[PBEsol+SOC] Nb3Si2 (P4/mbm): theoretical bandgap energy = 0.0 eV
[HSE06 hybrid DFT] ordered Ga₀.₄Al₀.₆As₀.₂Sb₀.₈ (Cm, No. 8), +2% uniaxial strain along [010], other dimensions held: theoretical bandgap energy = 1.0 eV
[HSEsol] ScCr₂Ge₂ (I4/mmm, No. 139): theoretical bandgap energy = 0.0 eV
[PBEsol+D3(BJ)] Ag₆SbPS₆ (R3, No. 146): theoretical bandgap energy = 0.9 eV